{"compound": "Sc3Ru2Ir", "space_group": "P-3m1", "method": "DFT (r2SCAN)", "resistivity × MFP, worst axis [×10⁻¹⁶ Ω m²]": 9.02}
{"compound": "Ca2WO5", "space_group": "Pnma", "method": "DFT (r2SCAN)", "energy spacing of the two uppermost valence bands [eV]": 0.00}
{"compound": "Co4Se8Sn", "space_group": "F-43m, cubic", "method": "DFT (r2SCAN)", "bulk/shear modulus ratio": 2.14, "speed of sound (longitudinal) [km/s]": 4.27, "sound velocity vT (shear mode) [km/s]": 2.29, "mean sound speed [km/s]": 2.56, "ΘD [K]": 276, "minimal lattice thermal conductivity (k_min) [W/(m K)]": 0.65}
{"compound": "Ag2BaF8", "space_group": "I422, tetragonal", "method": "DFT (r2SCAN)", "Vzz at the F nucleus [×10²¹ V/m²]": 21.2, "fluorine electric field gradient (EFG) asymmetry parameter": 0.03}